Relaxed structures from a DFT study of As on Se's site at the Zn core of the 30° Shockley partial in ZnSe (F-43m)

They can include metastable forms and reference structures, such as a clean host or a free molecule. Learned potentials proposed many of the starting structures, and made any amorphous part.

The defect in the dipole's cell (AsSe287Zn288, charge -1), relaxed in r2SCAN:
576
Lattice="21.4935 -19.6491 0.9503 20.2659 19.6491 -1.1305 0 0 16.0278" pbc="T T T"
Se 11.007 9.373 -0.537
Zn 27.241 10.262 -0.521
Se 27.236 12.69 -0.484
Se 15.691 6.111 -0.377
Zn 24.961 6.975 -0.408
Se 17.986 9.386 -0.377
Se 24.938 9.415 -0.428
Zn 13.329 10.182 -0.438
Zn 20.3 10.213 -0.374
Se 13.353 12.65 -0.436
Se 20.311 12.665 -0.355
Zn 15.675 13.474 -0.364
Zn 22.627 13.502 -0.386
Zn 22.728 3.686 -0.263
Se 22.666 6.133 -0.346
Zn 18.001 6.929 -0.343
Se 22.663 15.949 -0.319
Zn 18.057 16.762 -0.272
Se 25.245 -0.423 -0.068
Zn 20.613 0.407 -0.082
Zn 27.501 0.455 -0.075
Zn 13.694 0.39 -0.032
Se 16.164 -3.692 0.147
Se 23.118 -3.682 0.095
Zn 18.451 -2.866 0.085
Zn 25.431 -2.881 0.124
Se 27.859 -6.958 0.249
Se 30.2 -3.65 0.232
Se 13.919 -6.967 0.33
Zn 30.181 -6.127 0.324
Zn 11.545 -2.865 0.288
Zn 9.291 -6.146 0.541
Se 9.272 -3.731 0.613
Zn 32.554 -2.8 0.572
Se 37.219 -3.715 0.656
Zn 4.721 -2.851 0.747
As 32.727 -0.424 0.781
Se 39.683 -0.426 0.802
Se 4.804 -0.401 0.854
Zn 2.537 0.428 0.95
Zn 37.388 0.395 0.851
Zn 9.39 0.279 1.048
Se 37.579 2.856 1.057
Zn 5.12 3.675 1.191
Zn 33.074 3.775 1.208
Zn 30.757 0.652 1.338
Se 33.064 6.206 1.273
Se 9.817 2.761 1.365
Zn 7.518 6.896 1.398
Se 30.735 3.046 1.472
Se 12.165 6.043 1.536
Zn 28.416 7.032 1.464
Se 28.407 9.457 1.472
Zn 26.084 13.513 1.534
Zn 12.172 3.535 1.59
Se 26.133 6.16 1.592
Zn 14.479 6.883 1.613
Se 14.493 9.357 1.573
Se 21.466 9.396 1.627
Zn 16.809 10.187 1.623
Zn 23.773 10.231 1.582
Se 16.834 12.65 1.637
Se 23.772 12.672 1.608
Se 16.957 2.849 1.726
Se 23.901 2.858 1.75
Zn 19.253 3.669 1.749
Zn 26.17 3.721 1.666
Se 19.187 6.123 1.666
Zn 21.49 6.947 1.655
Zn 19.155 13.479 1.654
Se 19.205 15.935 1.721
Zn 21.531 16.778 1.698
Se 21.787 -0.419 1.937
Zn 17.148 0.399 1.917
Zn 24.069 0.412 1.92
Se 14.881 -0.426 1.973
Se 28.688 -0.388 1.953
Se 24.251 -16.767 2.104
Zn 19.628 -15.953 2.132
Se 19.63 -3.683 2.098
Se 26.638 -3.674 2.147
Zn 14.974 -2.869 2.139
Zn 21.93 -2.871 2.085
Se 19.702 -13.497 2.207
Se 26.659 -13.505 2.223
Zn 22.023 -12.675 2.188
Se 22.042 -10.216 2.21
Zn 17.413 -9.391 2.249
Zn 24.364 -9.409 2.226
Se 17.385 -6.948 2.229
Se 24.354 -6.945 2.192
Zn 19.689 -6.132 2.18
Zn 26.677 -6.146 2.234
Zn 28.964 -2.866 2.17
Zn 15.116 -12.647 2.293
Se 29.018 -10.265 2.316
Se 15.103 -10.211 2.328
Se 31.353 -6.96 2.346
Zn 12.749 -6.136 2.334
Se 12.704 -3.717 2.285
Zn 31.338 -9.441 2.401
Zn 10.46 -9.387 2.482
Se 10.446 -6.964 2.528
Zn 33.69 -6.175 2.515
Se 33.732 -3.719 2.573
Zn 8.132 -2.824 2.627
Se 5.827 -3.708 2.733
Zn 36.064 -2.888 2.665
Zn 33.904 0.415 2.718
Se 36.213 -0.427 2.845
Zn 40.85 0.415 2.813
Se 1.375 -0.413 2.944
Zn 6.014 0.368 2.864
Se 8.224 -0.464 2.977
Zn 36.452 3.702 3.067
Se 6.263 2.841 3.195
Se 34.149 2.862 3.182
Zn 31.912 7.023 3.29
Zn 8.663 3.504 3.381
Se 8.672 6.032 3.406
Zn 29.56 3.83 3.475
Se 29.587 6.244 3.46
Zn 10.988 6.875 3.516
Se 11.004 9.364 3.467
Zn 27.24 10.262 3.488
Se 27.236 12.69 3.523
Se 13.434 2.799 3.634
Se 15.689 6.103 3.627
Zn 24.96 6.976 3.599
Se 17.986 9.383 3.629
Se 24.938 9.415 3.58
Zn 13.327 10.174 3.568
Zn 20.3 10.211 3.632
Se 13.356 12.644 3.573
Zn 15.679 13.467 3.641
Zn 22.628 13.501 3.621
Se 27.331 2.897 3.683
Zn 15.728 3.638 3.703
Zn 22.728 3.686 3.744
Se 22.666 6.133 3.662
Zn 17.998 6.924 3.661
Se 20.312 12.663 3.652
Se 22.664 15.948 3.689
Zn 18.065 16.761 3.733
Se 20.441 2.855 3.766
Se 11.443 -0.51 3.859
Se 18.327 -0.417 3.939
Se 25.237 -0.423 3.948
Zn 20.608 0.407 3.925
Zn 27.484 0.466 3.914
Zn 13.652 0.325 3.98
Se 20.769 -16.778 4.125
Zn 23.102 -15.95 4.11
Se 23.119 -3.683 4.103
Zn 18.445 -2.865 4.091
Zn 25.431 -2.881 4.127
Se 23.172 -13.489 4.188
Zn 18.559 -12.671 4.217
Zn 25.506 -12.684 4.22
Se 18.567 -10.22 4.246
Se 25.53 -10.215 4.235
Zn 20.881 -9.403 4.214
Se 20.862 -6.948 4.186
Zn 16.212 -6.127 4.233
Zn 23.175 -6.142 4.187
Se 16.155 -3.686 4.151
Se 30.206 -3.615 4.228
Se 16.245 -13.497 4.281
Zn 13.941 -9.392 4.339
Zn 27.861 -9.419 4.3
Se 13.915 -6.961 4.332
Se 27.867 -6.939 4.253
Zn 30.192 -6.112 4.323
Zn 11.562 -2.844 4.327
Se 11.626 -10.2 4.468
Zn 9.286 -6.131 4.552
Se 9.271 -3.722 4.611
Zn 32.569 -2.894 4.562
Se 37.227 -3.721 4.661
Zn 4.721 -2.852 4.757
Se 39.685 -0.426 4.807
Zn 37.397 0.409 4.84
Se 4.804 -0.403 4.876
Se 32.785 -0.411 4.852
Zn 2.538 0.427 4.96
Se 37.58 2.861 5.059
Zn 5.109 3.681 5.183
Zn 33.088 3.781 5.189
Se 33.063 6.204 5.277
Zn 30.758 0.653 5.408
Se 9.898 2.768 5.438
Zn 7.513 6.912 5.373
Se 30.754 3.026 5.464
Se 12.185 6.087 5.541
Zn 28.413 7.033 5.474
Se 28.406 9.457 5.481
Zn 26.091 13.518 5.54
Zn 12.206 3.606 5.588
Se 26.13 6.163 5.603
Zn 14.501 6.901 5.618
Se 14.501 9.37 5.581
Se 21.467 9.398 5.634
Zn 16.817 10.192 5.629
Zn 23.775 10.235 5.59
Se 16.839 12.653 5.645
Se 23.777 12.677 5.615
Se 16.952 2.85 5.73
Zn 26.164 3.726 5.677
Se 19.185 6.123 5.673
Zn 21.489 6.949 5.662
Zn 19.159 13.48 5.66
Se 19.207 15.936 5.728
Zn 21.532 16.779 5.705
Zn 10.273 0.28 5.766
Se 23.899 2.859 5.76
Zn 19.249 3.669 5.755
Se 21.784 -0.419 5.946
Se 28.707 -0.404 5.945
Zn 17.149 0.401 5.931
Zn 24.064 0.414 5.932
Se 14.884 -0.43 5.99
Se 24.245 -16.766 6.111
Zn 19.633 -15.95 6.136
Se 19.629 -3.683 6.102
Zn 21.929 -2.871 6.092
Se 19.701 -13.495 6.213
Se 26.657 -13.499 6.224
Zn 22.025 -12.675 6.195
Se 22.043 -10.216 6.218
Zn 24.366 -9.409 6.234
Se 17.384 -6.949 6.233
Se 24.357 -6.944 6.199
Zn 19.688 -6.133 6.185
Zn 26.68 -6.148 6.244
Se 26.642 -3.674 6.153
Zn 14.983 -2.869 6.157
Zn 28.969 -2.889 6.19
Zn 15.118 -12.649 6.294
Se 29.018 -10.253 6.313
Se 15.102 -10.213 6.332
Zn 17.412 -9.393 6.253
Se 31.354 -6.953 6.35
Zn 12.752 -6.151 6.349
Se 12.716 -3.731 6.303
Zn 31.341 -9.441 6.404
Zn 10.46 -9.391 6.487
Se 10.445 -6.969 6.532
Zn 33.691 -6.178 6.516
Se 33.734 -3.702 6.58
Zn 8.163 -2.856 6.646
Se 5.842 -3.697 6.741
Zn 36.085 -2.902 6.668
Se 36.239 -0.436 6.846
Zn 40.849 0.418 6.818
Se 8.213 -0.436 6.904
Zn 5.981 0.444 6.871
Zn 33.988 0.456 6.857
Se 1.37 -0.412 6.951
Zn 36.472 3.709 7.074
Se 6.275 2.886 7.191
Se 34.149 2.886 7.187
Zn 31.911 7.02 7.296
Zn 8.672 3.623 7.368
Se 8.666 6.104 7.399
Zn 29.565 3.816 7.482
Se 29.591 6.229 7.462
Zn 11 6.888 7.53
Se 11.007 9.377 7.475
Zn 27.239 10.263 7.497
Se 27.236 12.691 7.532
Se 13.445 2.829 7.639
Se 15.691 6.11 7.637
Zn 24.958 6.977 7.609
Se 17.987 9.385 7.637
Se 24.937 9.416 7.588
Zn 13.33 10.182 7.575
Zn 20.3 10.212 7.639
Se 13.356 12.654 7.577
Zn 15.684 13.464 7.649
Zn 22.628 13.502 7.628
Se 27.338 2.889 7.686
Zn 15.748 3.649 7.717
Se 22.665 6.134 7.669
Zn 18.001 6.928 7.671
Se 20.312 12.664 7.659
Se 22.664 15.949 7.695
Zn 18.071 16.76 7.741
Se 20.44 2.856 7.773
Zn 22.727 3.688 7.754
Se 11.451 -0.464 7.937
Se 18.333 -0.419 7.947
Zn 20.612 0.408 7.936
Zn 27.501 0.462 7.926
Se 25.251 -0.422 7.951
Zn 13.693 0.389 7.982
Se 20.768 -16.776 8.132
Zn 23.103 -15.949 8.119
Se 23.121 -3.681 8.109
Zn 18.451 -2.866 8.099
Zn 25.433 -2.881 8.136
Se 23.174 -13.489 8.196
Zn 18.561 -12.668 8.224
Zn 25.511 -12.687 8.229
Se 25.531 -10.218 8.243
Zn 20.882 -9.401 8.221
Se 20.862 -6.947 8.192
Zn 16.214 -6.133 8.24
Zn 23.175 -6.14 8.193
Se 16.164 -3.693 8.161
Se 30.204 -3.626 8.244
Se 16.244 -13.493 8.288
Se 18.566 -10.218 8.252
Zn 13.942 -9.399 8.347
Zn 27.865 -9.431 8.312
Se 13.918 -6.969 8.343
Se 27.867 -6.948 8.262
Zn 30.191 -6.127 8.336
Zn 11.545 -2.864 8.302
Se 11.625 -10.203 8.475
Zn 9.29 -6.146 8.555
Se 9.271 -3.73 8.627
Zn 32.562 -2.913 8.582
Se 37.23 -3.722 8.671
Zn 4.722 -2.85 8.761
Se 32.773 -0.419 8.848
Se 39.691 -0.427 8.814
Se 4.806 -0.401 8.867
Zn 37.411 0.412 8.861
Zn 2.54 0.429 8.962
Zn 9.39 0.279 9.062
Se 37.581 2.863 9.068
Zn 5.122 3.676 9.204
Zn 33.087 3.789 9.215
Se 33.064 6.208 9.284
Zn 30.755 0.66 9.437
Se 9.817 2.761 9.378
Zn 7.519 6.898 9.412
Se 30.757 3.028 9.478
Se 12.165 6.043 9.549
Zn 28.417 7.024 9.48
Se 28.408 9.45 9.486
Zn 26.083 13.514 9.548
Zn 12.172 3.535 9.604
Se 26.133 6.158 9.608
Zn 14.479 6.883 9.626
Se 14.493 9.358 9.585
Se 21.465 9.397 9.642
Zn 16.811 10.185 9.637
Zn 23.771 10.232 9.598
Se 23.772 12.673 9.623
Se 16.956 2.849 9.741
Zn 26.171 3.721 9.687
Se 19.186 6.123 9.681
Zn 21.488 6.949 9.671
Se 16.836 12.648 9.654
Zn 19.157 13.478 9.668
Se 19.208 15.934 9.737
Zn 21.534 16.777 9.712
Se 23.904 2.858 9.765
Zn 19.251 3.67 9.764
Zn 17.147 0.399 9.932
Zn 24.075 0.413 9.94
Se 14.88 -0.427 9.987
Se 21.793 -0.418 9.953
Se 28.712 -0.411 9.956
Se 24.252 -16.765 10.117
Zn 19.637 -15.948 10.144
Se 19.631 -3.682 10.111
Zn 21.932 -2.87 10.099
Se 19.701 -13.494 10.22
Se 26.66 -13.503 10.237
Zn 22.025 -12.674 10.202
Se 22.042 -10.215 10.224
Zn 24.365 -9.408 10.24
Se 17.385 -6.949 10.242
Se 24.357 -6.944 10.205
Zn 19.69 -6.132 10.193
Se 26.643 -3.675 10.161
Zn 14.973 -2.87 10.153
Zn 28.972 -2.898 10.214
Zn 15.121 -12.647 10.305
Se 29.019 -10.262 10.33
Se 15.103 -10.213 10.341
Zn 17.413 -9.392 10.262
Zn 12.749 -6.137 10.348
Zn 26.679 -6.149 10.251
Se 12.704 -3.718 10.299
Zn 31.339 -9.442 10.415
Se 31.353 -6.955 10.362
Zn 10.459 -9.388 10.494
Se 10.445 -6.965 10.542
Zn 33.691 -6.18 10.526
Se 33.733 -3.704 10.588
Zn 8.132 -2.823 10.641
Se 5.826 -3.707 10.748
Zn 36.084 -2.901 10.679
Se 36.238 -0.434 10.848
Zn 40.858 0.418 10.827
Zn 6.014 0.369 10.878
Zn 33.988 0.46 10.876
Se 8.224 -0.464 10.991
Se 1.38 -0.413 10.957
Zn 36.474 3.711 11.088
Se 6.263 2.842 11.208
Se 34.152 2.89 11.198
Zn 31.91 7.023 11.307
Zn 8.663 3.504 11.395
Se 8.671 6.032 11.419
Zn 29.572 3.807 11.512
Se 29.593 6.223 11.47
Zn 10.987 6.874 11.53
Se 11.003 9.363 11.48
Zn 27.239 10.262 11.5
Se 27.236 12.689 11.536
Se 13.434 2.799 11.647
Se 15.688 6.103 11.64
Zn 24.958 6.975 11.614
Se 17.985 9.383 11.644
Se 24.937 9.415 11.593
Zn 13.326 10.175 11.579
Zn 20.298 10.211 11.647
Se 13.353 12.646 11.582
Zn 22.627 13.501 11.636
Se 27.342 2.883 11.695
Zn 15.727 3.638 11.717
Se 22.665 6.133 11.675
Zn 17.997 6.925 11.676
Se 20.311 12.664 11.668
Zn 15.678 13.467 11.656
Se 22.663 15.948 11.705
Zn 18.063 16.76 11.748
Se 20.441 2.855 11.78
Zn 22.728 3.687 11.759
Se 11.443 -0.511 11.872
Zn 20.609 0.407 11.939
Se 18.327 -0.417 11.953
Se 25.261 -0.423 11.959
Zn 13.651 0.325 11.994
Zn 27.518 0.456 11.95
Se 20.771 -16.776 12.138
Zn 23.105 -15.949 12.123
Se 23.122 -3.682 12.116
Zn 18.445 -2.865 12.105
Zn 25.434 -2.882 12.146
Se 23.172 -13.489 12.201
Zn 18.563 -12.667 12.233
Zn 25.506 -12.684 12.234
Se 25.529 -10.216 12.249
Zn 20.883 -9.401 12.228
Se 20.863 -6.947 12.2
Zn 16.211 -6.127 12.246
Zn 23.176 -6.141 12.201
Se 16.156 -3.686 12.164
Se 16.246 -13.492 12.297
Se 18.568 -10.217 12.26
Zn 27.861 -9.422 12.316
Se 13.914 -6.962 12.346
Se 27.865 -6.943 12.269
Zn 30.192 -6.124 12.35
Se 30.207 -3.628 12.258
Zn 11.562 -2.844 12.341
Zn 13.941 -9.393 12.354
Se 11.625 -10.201 12.48
Zn 9.286 -6.132 12.566
Se 9.271 -3.723 12.625
Zn 32.569 -2.904 12.602
Se 37.223 -3.72 12.681
Zn 4.721 -2.851 12.772
Se 32.792 -0.425 12.835
Se 39.693 -0.427 12.816
Se 4.804 -0.402 12.89
Zn 37.412 0.413 12.873
Zn 2.538 0.426 12.976
Se 37.586 2.866 13.077
Zn 5.109 3.679 13.197
Zn 33.088 3.792 13.237
Se 33.063 6.214 13.291
Zn 7.512 6.909 13.388
Zn 30.806 0.64 13.539
Se 9.898 2.767 13.451
Se 30.763 3.019 13.501
Zn 28.414 7.03 13.482
Se 28.406 9.454 13.49
Zn 12.205 3.606 13.602
Se 12.184 6.087 13.555
Se 26.132 6.158 13.612
Zn 14.499 6.902 13.632
Se 14.498 9.372 13.593
Se 21.466 9.398 13.648
Zn 16.815 10.194 13.644
Zn 23.774 10.234 13.604
Se 23.777 12.677 13.629
Zn 26.091 13.518 13.553
Se 16.952 2.85 13.744
Zn 26.169 3.72 13.693
Se 19.185 6.124 13.688
Zn 21.489 6.949 13.677
Se 16.835 12.655 13.66
Zn 19.156 13.482 13.675
Se 19.203 15.936 13.744
Zn 21.528 16.779 13.72
Zn 10.272 0.279 13.78
Se 23.902 2.857 13.77
Zn 19.248 3.67 13.768
Zn 17.149 0.401 13.944
Zn 24.07 0.412 13.94
Se 14.883 -0.43 14.004
Se 21.788 -0.419 13.956
Se 28.724 -0.412 13.975
Se 24.244 -16.767 14.125
Se 19.63 -3.682 14.115
Zn 21.93 -2.871 14.105
Zn 19.638 -15.948 14.151
Se 19.704 -13.493 14.228
Se 26.656 -13.502 14.238
Zn 22.026 -12.674 14.21
Se 22.043 -10.215 14.232
Zn 24.365 -9.409 14.249
Se 17.384 -6.947 14.246
Se 24.355 -6.946 14.213
Zn 19.689 -6.132 14.199
Se 26.639 -3.677 14.169
Zn 14.983 -2.869 14.171
Zn 28.972 -2.904 14.235
Zn 15.12 -12.644 14.315
Se 29.016 -10.258 14.328
Se 15.102 -10.209 14.347
Zn 17.413 -9.391 14.268
Zn 26.678 -6.15 14.262
Se 12.716 -3.731 14.317
Zn 31.34 -9.447 14.42
Se 31.352 -6.964 14.369
Zn 12.752 -6.151 14.363
Zn 10.46 -9.392 14.502
Se 10.446 -6.969 14.545
Zn 33.688 -6.177 14.531
Se 33.723 -3.72 14.604
Zn 8.163 -2.856 14.66
Zn 36.058 -2.889 14.686
Se 5.842 -3.697 14.755
Se 36.237 -0.427 14.843
Zn 40.845 0.416 14.838
Se 8.213 -0.437 14.918
Zn 5.98 0.443 14.887
Se 1.368 -0.412 14.966
Zn 33.958 0.444 14.969
Zn 36.473 3.721 15.096
Se 6.274 2.884 15.206
Se 34.167 2.906 15.203
Zn 31.911 7.022 15.319
Zn 8.672 3.622 15.383
Se 8.665 6.102 15.414
Zn 29.567 3.83 15.518
Se 29.587 6.242 15.472
Zn 11 6.887 15.545
Se 13.445 2.829 15.653
Se 27.337 2.887 15.697
Zn 15.748 3.649 15.731
Se 20.44 2.855 15.785
Se 11.451 -0.464 15.951
Se 18.333 -0.418 15.959
Se 20.767 -16.777 16.148
Zn 23.101 -15.951 16.135
Se 23.173 -13.491 16.21
Zn 18.565 -12.663 16.24
Zn 25.509 -12.691 16.244
Zn 20.883 -9.399 16.235
Se 20.862 -6.946 16.207
Zn 23.175 -6.14 16.208
Se 16.251 -13.482 16.305
Se 18.569 -10.213 16.267
Se 25.527 -10.223 16.257
Zn 27.861 -9.437 16.326
Zn 16.215 -6.132 16.254
Zn 13.943 -9.397 16.363
Se 11.626 -10.2 16.49
